Computed values

[DFT (r2SCAN)] Ta4NiIr7 [C2/m], +2% biaxial strain in the (001) plane: longest distance from Ni to its first shell of neighbours = 2.792 Å, strain normal to the (001) plane = -1.946 %
[DFT (r2SCAN)] BaCaNi [#11], +1% [100] uniaxial strain: longest distance from Ni to its first shell of neighbours = 2.421 Å, mean transverse strain = -0.312 %
[DFT (r2SCAN)] Sc2Ni2Ge [#71], biaxial ε∥ = +3%, (010) plane: longest distance from Ni to its first shell of neighbours = 2.853 Å, strain normal to the (010) plane = -1.962 %
[DFT (r2SCAN)] Ni5Al3 [#65], biaxial ε∥ = +2%, (010) plane: longest distance from Ni to its first shell of neighbours = 2.972 Å, strain normal to the (010) plane = -2.213 %